{"compound": "(010) Ga₂AlPAs₂ surface", "space_group": "Imm2", "system": "4.0 Å film", "method": "vdW-DF2", "E_vac − E_VBM [eV]": 5.41}
{"compound": "CsAsH", "space_group": "C2/m", "method": "r2SCAN+D3(BJ)+SOC", "remark": "doubtful: it includes the strain energy of another functional's geometry", "ΔHf [eV atom⁻¹]": -0.42}
{"compound": "(110) HgSnBi₂ surface", "space_group": "Fm-3m", "system": "13.5 Å film", "method": "PBEsol", "remark": "doubtful", "N(E) within ~0.2 eV of EF [states/eV per atom]": 0.491}
{"compound": "BaCoAuP", "space_group": "P4/nmm", "method": "r2SCAN", "N(E) within ~0.2 eV of EF [states/eV per atom]": 0.551, "spin polarization near the Fermi level [%]": 19.06, "largest atomic spin magnetic moment [μ_B]": 0.545}
{"compound": "Cr₂₃C₆", "space_group": "Fm-3m", "system": "germanium dopant on a chromium site (Ge_Cr) (12-fold site), 1 in 23", "method": "MACE-MPA-0 (machine-learned potential)", "ΔE_sub [eV]": 0.22}
{"compound": "(11-20) NbPtCu surface", "space_group": "P-6m2", "system": "8.6 Å film", "method": "HSE06", "calculated bandgap energy [eV]": 0.00}
{"compound": "La₂AuGa₇", "space_group": "P-4m2", "system": "neutral lanthanum self-interstitial (Laᵢ), 30-atom cell, from the pure elements", "method": "PET-OMAD-S (machine-learned potential)", "remark": "doubtful: the cell, or its vacuum, may be too small for this result", "E_f [eV]": 1.75}
{"compound": "(100) SrGaN surface", "space_group": "P4/nmm", "system": "5.7 Å film", "method": "HSEsol", "remark": "doubtful: this k-mesh is coarse for a metal", "E_vac − E_VBM [eV]": 3.88}
{"compound": "V2Pd9Ni", "space_group": "P4/mmm", "system": "Au substituting for Pd (site 2 of 4), 1 in 36", "method": "r2SCAN", "N(E) within ~0.4 eV of EF [states/eV per atom]": 0.952, "spin polarization near the Fermi level [%]": 21.34, "net magnetic moment of the simulation cell (spin only) [μ_B]": 17.13, "largest atomic spin magnetic moment [μ_B]": 1.609}
{"compound": "(100) Ir₈Co surface", "space_group": "I4/mmm", "system": "8.0 Å film", "method": "LDA", "remark": "doubtful: it includes the strain energy of another functional's geometry", "surface formation energy [J/m^2]": 3.90}
{"compound": "FePt₂Ga", "space_group": "I4/mmm", "method": "r2SCAN", "remark": "without LO-TO splitting", "highest Γ-point phonon frequency [cm⁻¹]": 228}
{"compound": "Ta₂Rh₃", "space_group": "Fdd2", "method": "PET-OMat-S (machine-learned potential)", "bulk modulus K [GPa]": 231}
{"compound": "Pd2Au6Al", "space_group": "C2/m", "system": "(100) surface, 21.1 Å film", "method": "r2SCAN", "surface formation energy [J/m^2]": 1.03}
{"compound": "(010) W₂Mo surface", "space_group": "Cmcm", "system": "13.3 Å film", "method": "PBEsol", "calculated bandgap energy [eV]": 0.00}
{"compound": "Zr₃MoRu₂Si₃", "space_group": "Cm", "system": "neutral silicon-on-ruthenium antisite defect (Si_Ru), 27-atom cell", "method": "vdW-DF", "N(E) within ~0.4 eV of EF [states/eV per atom]": 0.416}
{"compound": "Ta₂NbP₃", "space_group": "R32", "method": "HSE06", "N(E) within ~0.2 eV of EF [states/eV per atom]": 0.115}
{"compound": "ZnGa₂SSe₃", "space_group": "P1", "system": "mercury dopant on a zinc site (Hg_Zn), 1 in 5", "method": "PBEsol", "calculated maximum gap around the Fermi energy [eV]": 1.477, "calculated occupied-unoccupied gap [eV]": 1.477}
{"compound": "TaFe₄In", "space_group": "F-43m", "system": "neutral indium-on-tantalum antisite defect (In_Ta), 24-atom cell", "method": "MS-B86bl", "N(E) within ~0.4 eV of EF [states/eV per atom]": 0.634, "spin polarization near the Fermi level [%]": -8.75, "net magnetic moment of the simulation cell (spin only) [μ_B]": 30.64, "largest atomic spin magnetic moment [μ_B]": 2.079}
{"compound": "CaScSb", "space_group": "I4/mmm", "method": "vdW-DF3-opt2", "N(E) within ~0.4 eV of EF [states/eV per atom]": 1.020}
{"compound": "Hf₃RuCu₂", "space_group": "P4/mmm", "system": "neutral ruthenium-on-copper antisite defect (Ru_Cu), 24-atom cell", "method": "SG4", "N(E) within ~0.4 eV of EF [states/eV per atom]": 0.730}
{"compound": "CaRhZn", "space_group": "C2/m", "system": "neutral Rh-on-Zn antisite, 36-atom cell", "method": "r2SCAN", "average outward displacement of the defect's nearest neighbors [angstrom]": 0.028, "maximum atomic displacement in the host lattice [angstrom]": 0.084}
{"compound": "(010) MgPb₂SSe₂ surface", "space_group": "Imm2", "system": "11.8 Å film", "method": "LDA", "electron affinity χ [eV]": 3.66}
{"compound": "(100) Ti₅IrGa₂ surface", "space_group": "I4/mmm", "system": "9.0 Å film", "method": "MACE-MPA-0 (machine-learned potential)", "surface formation energy [J/m^2]": 1.64}
{"compound": "ScCuGe", "space_group": "P-62m", "method": "PBEsol", "calculated bandgap energy [eV]": 0.00}